r²SCAN+rVV10 predicts that a neutral Zr vacancy in a sheet of ZrSHBr (48-atom cell) (remark: doubtful) has an EA of 4.96 eV. WC gives the BaKSb(112̄0) surface in P6₃/mmc, no. 194 (film 8.9 angstroms in thickness) an EA of 2.58 eV. HISS gives the YGe₂NbO₆(010) surface in Amm2, no. 38 (film 9.3 angstroms in thickness) an EA of 3.04 eV. HSE12 gives a neutral Mn-on-Cr antisite in a sheet of MnCr2O8 (33-atom cell) an EA of 7.35 eV.